Simulation summary

Formula & Space group & Method & Harmonic mean of the directional hole effective masses [mₑ] & Polycrystalline shear modulus in the Voigt-Reuss-Hill approximation [GPa] & VRH Young's modulus [GPa] & Elastic stiffness coefficient c11 [GPa] & Elastic stiffness coefficient c12 [GPa] \\
\hline
ZnTa2O6 & P42/mnm & DFT (PBEsol) & 1.885 & 84.71 & 222.8 & 252.1 & 168.8 \\